Computed values

r2SCAN with half a core hole run on amorphous InGaZnO_x (In/Ga/Zn molar ratio 3/1/2), mean spectrum of 8 random O atoms, defect-free, quenched sample 7, 1 eV broadening, energy scale calibrated to ZnO's measured peak (remark: such values missed their lab check; a learned potential made the glass) finished: oxygen K-edge XAS onset (0.25 Mb cross-section threshold) = 531.45 eV, spectral centroid E_c of the oxygen K-edge absorption in the range 528 to 548 eV = 538.60 eV, X-ray absorption peak energy E_p (O K edge, 1st of 2 peaks) = 533.8 eV, energy of the 2nd of 2 maxima in the oxygen K-edge X-ray absorption spectrum = 537.7 eV
LAK with a full core hole on r2SCAN geometries run on InGaZnO4 in a low-density amorphous state at 5.53 g/cm³, O atom (neighbours Ga at 1.85 Å (which has 5 O), Ga at 1.87 Å (4 O), In at 2.19 Å (5 O)), defect-free, quenched sample 5, 1 eV broadening, energy scale calibrated to ZnO's measured peak (remark: such values missed their lab check; a learned potential made the glass) finished: oxygen K-edge XAS onset (0.25 Mb cross-section threshold) = 531.88 eV, spectral centroid E_c of the oxygen K-edge absorption in the range 528 to 548 eV = 538.88 eV, X-ray absorption peak energy E_p (O K edge, 1st of 4 peaks) = 534.1 eV, energy of the 2nd of 4 maxima in the oxygen K-edge X-ray absorption spectrum = 537.2 eV, O K-edge XANES peak position (peak 3 of 4) = 541.8 eV, X-ray absorption peak energy E_p (O K edge, 4th of 4 peaks) = 544.7 eV
LAK with a full core hole on r2SCAN geometries run on amorphous ternary oxide containing gallium and zinc in a mole ratio of 1 to 5, O atom (neighbours Ga at 1.88 Å (which has 4 O), Zn at 1.94 Å (4 O), Zn at 2.05 Å (4 O), Zn at 2.27 Å (4 O); 2.79 Å from the defect) at an O vacancy (charge +2; the missing O was bonded to 4 Zn; nearest metals Zn at 2.1 Å, Zn at 2.6 Å, Zn at 2.7 Å, Zn at 2.8 Å and Zn at 3.4 Å), 1 eV broadening, energy scale calibrated to ZnO's measured peak (remark: such values missed their lab check; a learned potential made the glass) finished: oxygen K-edge XAS onset (0.25 Mb cross-section threshold) = 531.65 eV, spectral centroid E_c of the oxygen K-edge absorption in the range 528 to 548 eV = 538.65 eV, X-ray absorption peak energy E_p (O K edge, 1st of 5 peaks) = 534.7 eV, energy of the 2nd of 5 maxima in the oxygen K-edge X-ray absorption spectrum = 536.5 eV, O K-edge XANES peak position (peak 3 of 5) = 538.1 eV, X-ray absorption peak energy E_p (O K edge, 4th of 5 peaks) = 541.5 eV
r2SCAN with half a core hole run on amorphous ternary oxide containing indium and zinc in a mole ratio of 2 to 1, O atom (neighbours In at 2.07 Å (which has 4 O), In at 2.15 Å (6 O), In at 2.24 Å (6 O), In at 2.30 Å (6 O)), defect-free, quenched sample 3, 1 eV broadening, energy scale calibrated to ZnO's measured peak (remark: such values missed their lab check; a learned potential made the glass) finished: oxygen K-edge XAS onset (0.25 Mb cross-section threshold) = 531.17 eV, spectral centroid E_c of the oxygen K-edge absorption in the range 528 to 548 eV = 538.34 eV, X-ray absorption peak energy E_p (O K edge, 1st of 3 peaks) = 534.0 eV, energy of the 2nd of 3 maxima in the oxygen K-edge X-ray absorption spectrum = 538.5 eV, O K-edge XANES peak position (peak 3 of 3) = 540.5 eV